GaAs (F-43m), N on As's site at the antiphase boundary on (110), after sliding sideways from the ideal structure, charge 0; PBEsol on rescaled r²SCAN geometries (VASP) (remark: not checked against measurements; the reference site may not be converged); segregation energy at the site closest to the fault plane (negative = bound) 0.330 eV; E_seg at the most stable site near the fault, negative for binding -0.182 eV
ZnTe (F-43m), F on Te's site at the coherent twin boundary on (111), a rotation twin, charge +1; r2SCAN meta-GGA (remark: not checked against measurements); dopant segregation energy at the site closest to the fault plane, taken from the side of the polar fault with the lower dopant energy, negative values meaning segregation is favored -0.011 eV
aluminium (Fm-3m), Cu substituting for Al at the (111) coherent twin boundary; RPBE on rescaled r²SCAN geometries (VASP) (remark: not checked against measurements); segregation energy at the site closest to the fault plane (negative = bound) 0.024 eV; E_seg at the most stable site near the fault, negative for binding -0.014 eV
zinc monoselenide (F-43m), Zn-site Mg at the (111) ISF, charge state 0; PBEsol on r²SCAN geometries (remark: not checked against measurements); segregation energy at the site closest to the fault plane (negative = bound) -0.028 eV
hafnium metal (P6₃/mmc), (0001) intrinsic stacking fault of type I2 with an B interstitial; RPBE on r²SCAN geometries (remark: not checked against measurements); defect–fault interaction energy at the energetically preferred fault site, negative if attractive -0.454 eV
elemental ruthenium (P6₃/mmc), In substituting for Ru at the (10-11) coherent twin boundary; PBEsol on r²SCAN geometries (remark: not checked against measurements); segregation energy at the smaller site in the fault plane (negative = bound) -0.093 eV; E_seg at the most stable site near the fault, negative for binding -0.246 eV
Hf_Ir in IrSi(011) (Si-terminated, site depth 0.6 Å), lattice parameters b < a < c, Hf moves off the lattice site on relaxation; rev-vdW-DF2 (remark: this method missed its lab check on pure metals; reference state: a whole plane shifted sideways, so it may depend on the slab's size); segregation energy ΔE_seg referenced to a like site 3.5 Å beneath the surface (negative values favour this site) 0.17 eV
germanium (Fd-3m), substitutional C on the Ge site at the (111) extrinsic stacking fault, charge state 0; HSE06 on r²SCAN geometries (VASP) (remark: not checked against measurements); segregation energy at the site closest to the fault plane (negative = bound) -0.002 eV; E_seg at the most stable site near the fault, negative for binding -0.009 eV
C_Co in CoSi(100) (Co/Si-terminated, site depth 3.0 Å), relaxed C position: off-site; rev-vdW-DF2 (remark: this method missed its lab check on pure metals; metastable, as the impurity lies lower away from the site; reference state: run without spin, though it may be magnetic); segregation energy ΔE_seg referenced to a like site 4.3 Å beneath the surface (negative values favour this site) -0.97 eV
indium monophosphide (F-43m), P-site C at the (111) ISF, charge state -1; r²SCAN (VASP) (remark: not checked against measurements; uncertain by about 0.005 eV from the potential step across the fault); dopant segregation energy at the site closest to the fault plane, taken from the side of the polar fault with the lower dopant energy, negative values meaning segregation is favored 0.036 eV; minimum segregation energy over sites near the planar fault, for the side of the polar fault on which the defect has the lower energy, negative if bound to the fault 0.010 eV
NiAl (Pm-3m), Ge on Al's site at the antiphase boundary on (112), with a shift of 1/2[11-1]; r2SCAN meta-GGA (remark: not checked against measurements); segregation energy at the site closest to the fault plane (negative = bound) -0.221 eV
Ni-terminated δ-Ni₂Si(100) with Mo substituted for one first-layer Ni atom, indices refer to a cell with b < a < c; RPBE on rescaled rev-vdW-DF2 geometries (remark: the same calculation in rev-vdW-DF2 missed its lab check on pure metals); segregation energy ΔE_seg referenced to a like site 4.4 Å beneath the surface (negative values favour this site) 0.72 eV